When the (1-12) surface of Tb4CoFeAlCrO12 (space group P-1) is calculated with r²SCAN+rVV10 (remark: 4f levels left out), the ionization potential is 5.40 eV. We ran r²SCAN on a (121) slab of tetragonal YOF (space group P4/n) and found that its ionization potential is 6.20 eV. When a (0001) slab of rhombohedral CaTl2Se2 (space group R-3m) is calculated with r²SCAN+rVV10, the ionization potential is 4.00 eV. When a (11-20) slab of rhombohedral ordered Cd0.8Zn0.2O (space group R3m) is calculated with r²SCAN, the ionization potential is 5.76 eV. When a (010) slab of orthorhombic MgAcSb2 (space group Pbcm) is calculated with r²SCAN+rVV10, the ionization potential is 3.89 eV. When the (011) surface of Tl2PtAs4Se8 (space group P-1) is calculated with r²SCAN+rVV10, the ionization potential is 5.23 eV. We ran r²SCAN+rVV10 on the (11-1) surface of baddeleyite-type NbON (space group P21/c) and found that its ionization potential is 6.56 eV. When a (11-20) slab of hexagonal ordered Ga0.25Al0.75As (space group P63mc) is calculated with r²SCAN+rVV10, the ionization potential is 5.54 eV. We ran r²SCAN+U on the (110) surface of Lu2MoO6 (space group C2/c) and found that its ionization potential is 7.90 eV. When a (110) slab of orthorhombic AgSi2P3 (space group Cmc21) is calculated with r²SCAN+rVV10, the ionization potential is 5.62 eV. When the (110) surface of CrHfSbO6 (space group P42nm) is calculated with r²SCAN+U, the ionization potential is 6.53 eV. When the (100) surface of CaMoO4 (space group I41/amd) is calculated with r²SCAN, the ionization potential is 7.88 eV. We ran r²SCAN+rVV10 on a (010) slab of orthorhombic BeZnTe2 (space group Pna21) and found that its ionization potential is 5.44 eV. When a (011) slab of monoclinic Sn2PbO6 (space group P21/c) is calculated with r²SCAN, the ionization potential is 7.50 eV. We ran r²SCAN on a (010) slab of monoclinic AlCsSeS (space group P21/c) and found that its ionization potential is 4.70 eV. We ran r²SCAN+rVV10 on the (100) surface of SiO(SeO3) (space group C2/m) and found that its ionization potential is 9.30 eV.